First-principles data

PBEsol run on Ta2F (No. 69) finished: density of electronic states g(E) within roughly 0.4 eV on either side of the Fermi level = 0.659 states/eV per atom